CoSi2 on Si, type B, 1/3 B in plane 2, doped to 3 × 10²⁰ cm⁻³ | r2SCAN | depth of the Fermi level in the slab's own bands 0.085 eV | decimal logarithm of the specific contact resistivity ρc on the n-doped semiconductor -8.16 Ω cm² | base-10 logarithm of the contact resistivity to p-type material -9.23 Ω cm²